First-principles data

## sulfur-doped c-BN (F-43m) (S on 3.12% of N sites, 2.7×10²¹ S atoms per cm³), without spin-orbit coupling, periodic arrangement of neutral dopant atoms, undoped bulk r2SCAN cell dimensions
HSE06 on r²SCAN geometries results
remark: this method missed its lab check
height of the Fermi level above the valence band top: 6.184 eV
electron effective mass from the plasma frequency: 0.435 mₑ
unscreened plasma frequency: 2.90 eV